First-principles data

ωB97M-V/SMD//B3LYP-D4 with no outer waters predicts that VOF₄(H₂O)⁻ (aq) (dist. oct., spin mult. 1) has a HOMO energy of -11.733 eV, a LUMO energy (may be a diffuse state) of -0.947 eV, a ΔG_solv (implicit solvent) of -257.7 kJ mol⁻¹ and an electric dipole moment μ (centre-of-mass origin) of 4.50 D.